Simulation summary

Compound & Symmetry & Method & Result \\
\hline
ZrSe2Br2 & C2/m & r²SCAN+rVV10 & electron effective mass along an axis tilted 8 degrees from [101̄] 0.54 m₀; conduction-band effective mass along b 1.1 m₀; electron effective mass along an axis tilted 6 degrees from [101] 1.6 m₀ \\
Ba₂InGaSe₅ & Cmc2₁ & r²SCAN+rVV10 & electron mass parallel to the a-axis 0.18 m₀; me*[001] 0.85 m₀; conduction-band effective mass along b 4.5 m₀ \\
CsCaErBr₆ & P312 & r²SCAN+rVV10 & in-plane electron effective mass m*ab 3.6 m₀; me*[001] 5.4 m₀ \\
LiPbWF₈ & I4̄ & r²SCAN+U & in-plane electron effective mass m*ab 2.2 m₀ \\
Tl2Ag2PaSe4 & C2/m & r²SCAN+rVV10 & CB effective mass me* at 13° from the a* direction 0.27 m₀; conduction-band effective mass along b 0.30 m₀; me* at 13° from c 0.54 m₀ \\
KHgRuCl₆ & P312 & r²SCAN+rVV10 & in-plane electron effective mass m*ab 3.1 m₀; me*[001] 16 m₀ \\
Cs₄Cu₆S₅ & P31m & r²SCAN+rVV10 & in-plane electron effective mass m*ab 0.62 m₀; me*[001] 0.63 m₀ \\
C₂₀H₁₈O₈ & P1̄ & r²SCAN+rVV10 & electron effective mass along an axis tilted 4 degrees from [011̄] 0.61 m₀; electron effective mass along an axis tilted 27 degrees from [101̄] 2.4 m₀; electron effective mass along an axis tilted 10 degrees from [110] 19 m₀ \\